crystal & space group & system & theory & remark & result & experiment \\
\hline
Cd4ZnTe5 & R3m & - & DD-r2SCANH with spin-orbit coupling & - & computed Eg 1.56 eV & Cd0.8Zn0.2Te (alloy, F-43m): optical gap 1.57 eV (300 K, transmission cut-on energy, optical transmission) \\
NdCuTe2 & P21/c & - & r2SCAN+rVV10 & - & bulk modulus B0 56 GPa & - \\
RbSr2GdSn12O16 & P3 & - & r²SCAN & - & heat of formation -1.78 eV/atom & - \\
K2PbTi2O6 & I4/mmm & - & r²SCAN & - & ε∞ (r2SCAN) 4.39 & - \\
Si35C37 & P-42m & - & HSE & - & computed Eg 2.20 eV & - \\
V6TcRh & I4/mmm & (112) face & r²SCAN & - & surface energy 3.15 J m-2 & - \\
Ni8PdPt3Ir4O32 & Pmm2 & - & r²SCAN & - & modulus of rigidity (G) 78 GPa; elastic modulus 208 GPa & - \\
Ni2ZnSi & Fm-3m & (110) surface, slab: large & r²SCAN & - & r2SCAN-calculated hydrogen adsorption energy ΔE_H -0.51 eV & - \\
AgNiF6 & P-1 & - & r2SCAN+U+rVV10 & - & density 4.98 g/cm^3; energy relative to competing phases 28 meV/atom & - \\
LiBeSb & F-43m & - & r²SCAN & - & bulk modulus B0 58 GPa & - \\
Li8TlPb2BiO12 & P2 & - & r²SCAN & - & computed direct band gap 1.57 eV & - \\
ScMgPt2 & Fm-3m & - & r²SCAN & - & magnetization M 0.00 Bohr magnetons per atom & - \\
RbIn2Te4 & Cmce & - & r2SCAN+rVV10 & - & heat of formation -0.62 eV/atom & - \\
CdZn2F6 & Pbcn & - & r²SCAN & - & magnetization M 0.00 Bohr magnetons per atom & - \\
Y2Mg11Si & P4/nmm & - & r²SCAN & - & atomic volume 23.2 Å^3/atom & - \\
sodium cuprate(III) & C2/m & - & r2SCAN+U+rVV10 & - & magnetization M 0.00 Bohr magnetons per atom & - \\
KBa2MgMn4As5 & P4mm & - & r2SCAN+rVV10 & - & bulk modulus B0 45 GPa & - \\
FeZr6Br12 & R-3 & (12-32) face & r2SCAN+rVV10 & - & surface energy 0.24 J m-2 & - \\
Ge4Se7F2 & C2221 & - & HSE & - & computed direct band gap 2.65 eV & - \\
Ta4Co8Ga3Al & Pm-3m & - & r²SCAN & - & density 11.49 g/cm^3; energy relative to competing phases 0 meV/atom; atomization energy per atom 5.51 eV/atom; density of states at the Fermi energy 0.18 per eV per atom & - \\
Cs3Cu8Sb4 & C2/m & - & vdW-DF3-opt2 & - & interlayer sliding barrier 0.17 meV/Å²; sliding energy barrier (higher value if there are two interlayer gaps) 0.17 meV/Å² & - \\
KY6O6 & I4/mmm & - & r2SCAN+rVV10 & - & magnetization M 0.00 Bohr magnetons per atom & - \\
Mg3Te2Se & Cmc21 & (310) face & r2SCAN+rVV10 & - & surface energy 0.48 J m-2 & - \\
zinc-blende ZnS & F-43m & - & HSE & - & computed Eg 3.38 eV & band gap 3.7 eV (zincblende, 300 K) \\
GdZr7O15F & P1 & - & PBE0 & the magnetic order is undecided & maximum local moment m_max 6.85 μB; magnetisation μ0M 0.28 T; energy gain of the FM state over the most stable alternative spin configuration 0.0 meV per magnetic atom & - \\
Nb2Sb3S4 & Pm & - & r2SCAN+D4 & - & atomic volume 23.1 Å^3/atom & - \\
Sc2Ir3Al9 & C2/c & (010) face & r²SCAN & - & surface energy 1.70 J m-2 & - \\
BaSr(O2)2 & C2/m & - & r²SCAN & - & density 5.13 g/cm^3; energy relative to competing phases 37 meV/atom; atomization energy per atom 4.59 eV/atom & - \\
WNiPd & Pmmn & neutral nickel vacancy defect, Ni-rich & r²SCAN & - & formation energy 2.35 eV & - \\
CaGa2N2 & R-3m & - & HSE & - & computed Eg 2.35 eV & - \\
H4Si2C2OF2 & Imm2 & - & G0W0@r2SCAN, before the exciton & - & computed G0W0 band gap without excitonic effects 8.34 eV & - \\
Zr10Rh9Bi10 & C222 & - & r²SCAN & - & bulk modulus B0 127 GPa & - \\